| Compound | Symmetry | System | Theory | Remark | Result |
|---|---|---|---|---|---|
| Ag2CdSnS4 | Pm | +1.5% uniaxial strain along [100] | PET-OMat-S (machine-learned potential) | - | V/N 25.7 Å³/atom |
| Al3PtNb2 | P63/mmc | - | DFT-HSE06 | - | C33 351.9 GPa; C44 112.6 GPa; νH 0.243; speed of sound (longitudinal, polycrystalline) 6.343 km s⁻¹; transverse sound velocity vt of the polycrystalline aggregate 3.697 km s⁻¹; θD from elastic constants 489.8 K |
| CuTe2S | Cm | - | rVV10 | - | DOS near EF (about ±0.2 eV) 0.300 states/eV per atom; Fermi velocity averaged over the Fermi surface 6.461 10⁵ m/s |
| K4SeTe | P4/mmm | - | mBJ | doubtful | mh* (harmonic average over directions) 4.059 m_e |